DFT results

According to ωB97M-V//ωB97X-D3(BJ), the product complex of the gas-phase reaction Al(CH3CH(CH3)O)(CH3)2 + Si(OCH3)(OSiH3)3 → Al(CH3O)(CH3)2 + Si(OSiH3)3(OCH(CH3)2) (singlet; second reactant: a molecular model of a methoxy group; surface modeled: silica) (remark: not checked against measurements) has an enthalpy at 298 K with respect to the infinitely separated reactants of -111.7 kJ/mol.